Calculated properties

rhombohedral Fe2O6Sr3 in No. 167 by r2SCAN+U => average Bader charge of Sr 1.58 e, average Bader charge of Fe 1.81 e, average Bader charge of O -1.39 e
perovskite neodymium manganite by r2SCAN+U => average Bader charge of Nd 2.21 e, average Bader charge of Mn 1.79 e, average Bader charge of O -1.34 e
GePN3 in P21 by r2SCAN => average Bader charge of Ge 2.23 e, average Bader charge of P 3.62 e, average Bader charge of N -1.95 e
tetragonal CsGeI4Tl in No. 107 by r2SCAN+rVV10 => average Bader charge of Cs 0.83 e, average Bader charge of Tl 0.68 e, average Bader charge of Ge 0.73 e, average Bader charge of I -0.56 e